Computed values

DFT (r2SCAN) gives Hg3Se2Te (P3m1) an enthalpy of formation of -0.22 eV per atom. SevenNet-l3i5 (machine-learned potential) gives BaCuGa (P-6m2) (remark: doubtful: it relaxed to a cell whose proportions differ from the given one's by over 8%) an enthalpy of formation of -0.24 eV per atom.